Computed values

## Cu substituting for Al at the Σ11 (113)[1-10] symmetric tilt grain boundary in L12 Al3Sc, one solute atom per 1.11 nm²
GGA-PBEsol results
remark: not checked against measurements
segregation energy from a substitutional site in bulk Al3Sc (negative if bound) (most stable site): 0.12 eV